Simulation summary

- PtNiGeSi in Pm: RPBE (remark: doubtful: it includes the strain energy of another functional's geometry) ΔH_f -0.45 eV atom⁻¹
- tetragonal Ruddlesden-Popper Sr3Hf2O7, at 2.5 GPa: PBE mean atomic volume 14.7 Å³ per atom
- indium gallium aluminum phosphide (In2Ga4AlP7) in Imm2: PBEsol ΔH_f -0.35 eV atom⁻¹
- intermetallic TaIrNi in Pnma: PBEsol frequency of the lowest Γ-point optical mode (negative values denote imaginary frequencies) 65.84 cm⁻¹
- Ga5BiAl2O12 in R3: HSE06@PBE calculated band-gap energy 3.32 eV
- yttrium nitride (YN) in P-6m2: r2SCAN (remark: doubtful: it includes the strain energy of another functional's geometry) ΔE relative to the B1 phase 489.7 meV/atom
- KMgYN2 in P-4m2: PBEsol static k value 13.1
- AlGaB2N4 in Amm2, +2% uniaxial strain along [001]: PBEsol frequency of the lowest Γ-point optical mode (negative values denote imaginary frequencies) 192.1 cm⁻¹, average high-frequency dielectric constant 5.221, directionally averaged long-wavelength refractive index 2.285
- CuBiNCl in R3m: LDA frequency of the lowest Γ-point optical mode (negative values denote imaginary frequencies) -84.63 cm⁻¹
- Ag2CuSn in Pm, +3.6% uniaxial strain along [010]: PET-MAD-S 1.6 (machine-learned potential) mean atomic volume 17.4 Å³ per atom
- ScInN2 in P4/mmm: r2SCAN electron effective mass 0.13 m0
- monoclinic InSe, +3.6% biaxial strain in the (001) plane, other dimensions held: PBE+D3(BJ) frequency of the lowest Γ-point optical mode (negative values denote imaginary frequencies) 52.04 cm⁻¹
- Cs2Ag2Br5I in Fmm2: PBE frequency of the lowest Γ-point optical mode (negative values denote imaginary frequencies) 15.37 cm⁻¹
- AgIn5S8 in F-43m: PET-MAD-S 1.6 (machine-learned potential) mean atomic volume 23.0 Å³ per atom
- Cd5S2SeTe2 in R3m, -2.25% uniaxial strain along [0001]: r2SCAN mean atomic volume 29.6 Å³ per atom
- yttrium scandium aluminum nitride (YSc2AlN4) in Cm: PBEsol (remark: doubtful: the gap is so narrow that the bands may be inverted) electron effective mass 0.26 m0